Simulation summary

HF adsorbed on silicon-terminated RhSi(011) with the MnP structure (lattice axes b < a < c) and a precoverage of 10.1 F per nm², 1.58 nm² surface supercell; rev-vdW-DF2 (remark: the surface itself rearranges; the layer rearranges into a lower form than its reference; the layer has a lower arrangement that the search missed; may include a further rebuilding of the surface); intra-adsorbate F–H bond length: 0.96 Å